First-principles data

[r2SCAN + spin-orbit coupling] GaYTl2Br6 [R3]: r2SCAN gap with the coupling = 2.96 eV
[r2SCAN + spin-orbit coupling] AgNaCsH3 [P21/m]: r2SCAN gap with the coupling = 2.43 eV